Computed values

- monoclinic HfO2 [P21/c], Lu atom occupying a Hf lattice site, N↑ − N↓ equivalent to 2 μB at q = +1 and 1 μB at q = 0: DD-r²SCAN (remark: the same atoms are lower as another defect; such values missed their lab check) Eem for electron capture at q = +1 (vertical, if radiative) 4.66 eV